LAK on r²SCAN geometries run on amorphous ternary oxide containing gallium and zinc in a mole ratio of 1 to 1, O atom (bonded to 1 Ga and 3 Zn; to 4 Zn without the defect; 3.03 Å from the defect) at an O vacancy (charge +2; the missing O was bonded to 2 Ga and 1 Zn; nearest metals Zn at 2.5 Å, Ga at 2.9 Å, Ga at 2.9 Å, Zn at 2.9 Å and Ga at 3.1 Å) (remark: such values missed their lab check; a learned potential made the glass; includes a lasting rearrangement of the glass) finished: ¹⁷O quadrupolar coupling constant C_Q = 3.23 MHz
LAK on r²SCAN geometries run on amorphous In-Zn oxide (In:Zn = 1:2), O atom (bonded to 1 In and 3 Zn at 2.01 to 2.13 Å), defect-free, quenched sample 7 (remark: such values missed their lab check; a learned potential made the glass) finished: ¹⁷O quadrupolar coupling constant C_Q = -1.52 MHz
DFT-r2SCAN run on amorphous ternary oxide containing indium and gallium in a mole ratio of 3 to 1, O atom (bonded to 3 In and 1 Ga; 3.00 Å from the defect) at an O vacancy with one H 2.6 Å away (charge -1; as H on metal; the missing O was bonded to 3 In; the metals nearest to the vacant site are In at 1.6 Å, In at 2.2 Å, In at 2.5 Å, In at 2.8 Å and Ga at 3.0 Å) (remark: such values missed their lab check; a learned potential made the glass; it may ionize in a larger cell; metals trap two of the electrons, and in HSE06 such forms are almost never as stable as charge +1) finished: ¹⁷O quadrupolar coupling constant C_Q = 2.23 MHz, electric-field-gradient (EFG) asymmetry η = 0.77
LAK on r²SCAN geometries run on amorphous ternary oxide containing gallium and zinc in a mole ratio of 2 to 1, O atom (bonded to 2 Ga and 2 Zn at 1.91 to 2.10 Å), quenched, defect-free, sample ID 7 (remark: such values missed their lab check; a learned potential made the glass) finished: ¹⁷O quadrupolar coupling constant C_Q = 3.01 MHz
DFT-r2SCAN run on In2O3 in the amorphous state, O atom (bonded to 4 In; 3.49 Å from the defect) at interstitial H (charge -1; as H on metal; nearest metals In at 1.9 Å, In at 2.8 Å, In at 2.8 Å, In at 3.1 Å and In at 3.5 Å) (remark: such values missed their lab check; a learned potential made the glass; usually not the lowest form at this charge) finished: ¹⁷O quadrupolar coupling constant C_Q = 2.35 MHz, electric-field-gradient (EFG) asymmetry η = 0.67
LAK on r²SCAN geometries run on amorphous In-Ga-Zn oxide (In:Ga:Zn = 2:1:3), O atom (bonded to 3 In and 1 Zn at 2.04 to 2.33 Å), defect-free, quenched sample 5 (remark: such values missed their lab check; a learned potential made the glass) finished: ¹⁷O quadrupolar coupling constant C_Q = -3.64 MHz
HSE06 on r²SCAN geometries run on amorphous In-Ga-Zn-O (In:Ga:Zn = 10:1:1), O atom (bonded to 3 In and 1 Zn; 2.76 Å from the defect) at an O vacancy holding one H (charge -1; as H on metal; the missing O was bonded to 4 In; nearest metals In at 2.0 Å, In at 2.0 Å, In at 2.5 Å, In at 2.5 Å and Zn at 3.4 Å) (remark: such values missed their lab check; a learned potential made the glass; it may ionize in a larger cell; metals trap two of the electrons, and in HSE06 such forms are almost never as stable as charge +1) finished: ¹⁷O quadrupolar coupling constant C_Q = -2.95 MHz
HSE06 on r²SCAN geometries run on amorphous In-Zn oxide (In:Zn = 1:3), O atom (bonded to 1 In and 3 Zn; to 3 Zn without the defect; 2.47 Å from the defect) at interstitial H (charge -1; as a hydroxyl; nearest metals In at 2.6 Å, Zn at 2.7 Å, In at 2.7 Å, Zn at 2.9 Å and Zn at 2.9 Å) (remark: such values missed their lab check; a learned potential made the glass; it may ionize in a larger cell; metals trap two of the electrons, and in HSE06 such forms are almost never as stable as charge +1; includes a lasting rearrangement of the glass) finished: ¹⁷O quadrupolar coupling constant C_Q = -2.48 MHz
LAK on r²SCAN geometries run on amorphous ternary oxide containing gallium and zinc in a mole ratio of 5 to 1, O atom (bonded to 2 Ga and 1 Zn at 1.83 to 1.99 Å), quenched, defect-free, sample ID 4 (remark: such values missed their lab check; a learned potential made the glass) finished: ¹⁷O quadrupolar coupling constant C_Q = 5.02 MHz
LAK on r²SCAN geometries run on amorphous In-Ga-Zn-O (In:Ga:Zn = 1:4:1), O atom (bonded to 1 In and 2 Ga; 2.78 Å from the defect) at an O vacancy with one H 3.1 Å away (charge -1; as H on metal; the missing O was bonded to 3 Ga; the metals nearest to the vacant site are Ga at 1.6 Å, Ga at 2.3 Å, Ga at 2.6 Å, Ga at 3.0 Å and Zn at 3.2 Å) (remark: such values missed their lab check; a learned potential made the glass; it may ionize in a larger cell; metals trap two of the electrons, and in HSE06 such forms are almost never as stable as charge +1; includes a lasting rearrangement of the glass) finished: ¹⁷O quadrupolar coupling constant C_Q = 5.13 MHz
LAK on r²SCAN geometries run on amorphous In-Ga-Zn-O (In:Ga:Zn = 1:3:6), O atom (bonded to 4 Zn; 3.48 Å from the defect) at an O vacancy (charge +2; the missing O was bonded to 1 Ga and 3 Zn; nearest metals Zn at 2.0 Å, Zn at 2.5 Å, Zn at 2.8 Å, Zn at 2.8 Å and Ga at 3.0 Å) (remark: such values missed their lab check; a learned potential made the glass; includes a lasting rearrangement of the glass) finished: ¹⁷O quadrupolar coupling constant C_Q = -1.59 MHz
LAK on r²SCAN geometries run on amorphous In-Ga-Zn oxide (In:Ga:Zn = 3:2:1), O atom (bonded to 1 In and 2 Ga; 3.83 Å from the defect) (the higher in coupling of 2 such) at an O vacancy holding one H (charge +1; as H on metal; the missing O was bonded to 1 In, 1 Ga and 1 Zn; nearest metals Ga at 1.8 Å, In at 2.1 Å, Zn at 2.3 Å, Ga at 3.1 Å and In at 3.7 Å) (remark: such values missed their lab check; a learned potential made the glass) finished: ¹⁷O quadrupolar coupling constant C_Q = 5.35 MHz
DFT-r2SCAN run on amorphous ternary oxide containing indium and zinc in a mole ratio of 1 to 5, O atom (bonded to 4 Zn; 3.68 Å from the defect) at an O vacancy (charge +2; the missing O was bonded to 3 In and 1 Zn; nearest metals In at 2.3 Å, In at 2.4 Å, In at 2.7 Å, Zn at 2.8 Å and Zn at 3.2 Å) (remark: such values missed their lab check; a learned potential made the glass) finished: ¹⁷O quadrupolar coupling constant C_Q = -1.99 MHz, electric-field-gradient (EFG) asymmetry η = 0.34
HSE06 on r²SCAN geometries run on underdense amorphous InGaZnO4 of density 4.75 g/cm³, O atom (bonded to 1 Ga and 2 Zn; to 1 In, 1 Ga and 2 Zn without the defect; 3.29 Å from the defect) at two interstitial H from a split H2 (charge 0; as one H on metal and a hydroxyl; the metals nearest to either H are Zn at 1.6 Å, Ga at 2.5 Å, Zn at 2.5 Å, Ga at 3.2 Å and In at 3.7 Å) (remark: such values missed their lab check; a learned potential made the glass) finished: ¹⁷O quadrupolar coupling constant C_Q = 3.66 MHz
LAK on r²SCAN geometries run on amorphous In-Ga-Zn oxide (In:Ga:Zn = 2:1:2), O atom (bonded to 1 In and 3 Zn at 1.95 to 2.22 Å), defect-free, quenched sample 5 (remark: such values missed their lab check; a learned potential made the glass) finished: ¹⁷O quadrupolar coupling constant C_Q = -1.34 MHz
LAK on r²SCAN geometries run on amorphous ternary oxide containing indium and zinc in a mole ratio of 5 to 1, O atom (bonded to 3 In and 1 Zn at 2.02 to 2.20 Å), quenched, defect-free, sample ID 4 (remark: such values missed their lab check; a learned potential made the glass) finished: ¹⁷O quadrupolar coupling constant C_Q = 2.33 MHz
LAK on r²SCAN geometries run on amorphous In-Ga-Zn-O (In:Ga:Zn = 2:3:1), O atom (bonded to 1 In, 2 Ga and 1 Zn; 3.39 Å from the defect) at an O vacancy holding one H (charge +1; as H on metal; the missing O was bonded to 1 In, 1 Ga and 1 Zn; nearest metals In at 1.7 Å, Zn at 2.1 Å, Ga at 2.4 Å, In at 3.2 Å and In at 3.4 Å) (remark: such values missed their lab check; a learned potential made the glass; includes a lasting rearrangement of the glass) finished: ¹⁷O quadrupolar coupling constant C_Q = 3.16 MHz
LAK on r²SCAN geometries run on amorphous In-Ga-Zn-O (In:Ga:Zn = 4:1:1), O atom (bonded to 2 In, 1 Ga and 1 Zn; 3.11 Å from the defect) at interstitial H (charge -1; as H on metal; nearest metals Zn at 1.6 Å, In at 2.4 Å, Ga at 2.9 Å, In at 3.0 Å and In at 3.0 Å) (remark: such values missed their lab check; a learned potential made the glass; usually not the lowest form at this charge) finished: ¹⁷O quadrupolar coupling constant C_Q = 2.39 MHz
HSE06 on r²SCAN geometries run on amorphous In-Zn oxide (In:Zn = 2:1), O atom (bonded to 3 In and 1 Zn; 3.47 Å from the defect) at interstitial H (charge -1; as a hydroxyl; nearest metals In at 2.4 Å, In at 2.5 Å, Zn at 2.6 Å, In at 2.7 Å and In at 2.8 Å) (remark: such values missed their lab check; a learned potential made the glass; it may ionize in a larger cell; metals trap two of the electrons, and in HSE06 such forms are almost never as stable as charge +1; includes a lasting rearrangement of the glass) finished: ¹⁷O quadrupolar coupling constant C_Q = 2.88 MHz
DFT-r2SCAN run on amorphous In-Ga-Zn oxide (In:Ga:Zn = 3:1:2), O atom (bonded to 3 In and 1 Ga; 3.83 Å from the defect) at an O vacancy holding two H (charge 0; as two H on metals; the missing O was bonded to 1 In and 2 Zn; nearest metals Zn at 2.0 Å, In at 2.0 Å, Zn at 2.3 Å, In at 3.2 Å and Ga at 3.5 Å) (remark: such values missed their lab check; a learned potential made the glass; the sign means little, as η is near 1) finished: ¹⁷O quadrupolar coupling constant C_Q = -2.80 MHz, electric-field-gradient (EFG) asymmetry η = 0.91
r²SCAN with semicore states run on amorphous ternary oxide containing indium and gallium in a mole ratio of 1 to 2, O atom (bonded to 3 Ga at 1.78 to 2.03 Å), quenched, defect-free, sample ID 8 (remark: such values missed their lab check; a learned potential made the glass) finished: ¹⁷O quadrupolar coupling constant C_Q = 5.28 MHz
DFT-r2SCAN run on amorphous ternary oxide containing indium and gallium in a mole ratio of 1 to 5, O atom (bonded to 2 In and 1 Ga; 2.67 Å from the defect) at an O vacancy holding two H (charge 0; as two H on metals; the missing O was bonded to 1 In and 2 Ga; nearest metals Ga at 1.6 Å, Ga at 2.1 Å, In at 2.4 Å, Ga at 3.2 Å and Ga at 3.6 Å) (remark: such values missed their lab check; a learned potential made the glass) finished: ¹⁷O quadrupolar coupling constant C_Q = 5.85 MHz, electric-field-gradient (EFG) asymmetry η = 0.45
r²SCAN with semicore states run on amorphous In-Ga-Zn-O (In:Ga:Zn = 1:3:2), O atom (bonded to 2 Ga and 1 Zn at 1.83 to 1.97 Å), quenched, defect-free, sample ID 6 (remark: such values missed their lab check; a learned potential made the glass) finished: ¹⁷O quadrupolar coupling constant C_Q = 4.68 MHz
r²SCAN with semicore states run on amorphous ternary oxide containing gallium and zinc in a mole ratio of 1 to 5, O atom (bonded to 4 Zn at 1.96 to 2.12 Å), quenched, defect-free, sample ID 4 (remark: such values missed their lab check; a learned potential made the glass) finished: ¹⁷O quadrupolar coupling constant C_Q = 3.49 MHz